Simulation summary

Calculations on In₂AlGa₂As₄Sb (Cm) with GGA-PBE yield a ΔH_f of -0.29 eV per atom. Calculations on Ga₆P₅N (P31m) with GGA-PBEsol yield a ΔH_f of -0.37 eV per atom. With MACE-MPA-0 (machine-learned potential), we obtain for an ultrathin sheet of Ti₂Sn₂Te₃SSe₄ (remark: doubtful: the cells may differ in a second way, such as a distortion that only some of them made, so their differences needn't come from the stated change) a ΔH_f of -0.61 eV per atom. With PET-OMAD-S (machine-learned potential), we obtain for an ultrathin sheet of PdNb₂S₆ (C2/m) (1L) (remark: doubtful: it includes the strain energy of another functional's geometry) a ΔH_f of -0.88 eV per atom.